First-principles data

3C-SiC (F-43m, cubic), H-P pair (H_i–P_Si), 3C polytype, charge +1, spin 1/2, about C3v symmetry, nucleus: C with 1 P at 1.77 Å and 3 Si at 1.92 Å, 1.77 Å from the atom with the most spin, mean of 3 alike by PBEsol on HSE06 geometries (remark: this charge is never the stable one) -> ¹³C Fermi contact term a 11.2 MHz, anisotropic ¹³C HFC A_aniso (A∥ = A_iso + 2A_aniso) 4.00 MHz, spin density integrated over the atom's Voronoi cell 0.043 electrons
C (Fd-3m), Be on C's site next to Be on C's site, charge +1, spin 1/2, about Cs symmetry, nucleus: C with 4 C at 1.54 to 1.56 Å, 2.46 Å from the atom with the most spin by r2SCAN on HSE06 geometries (remark: in a test radical the isotropic part was over 25% off the all-electron value) -> ¹³C Fermi contact term a 13.3 MHz, anisotropic ¹³C HFC A_aniso (A∥ = A_iso + 2A_aniso) 3.69 MHz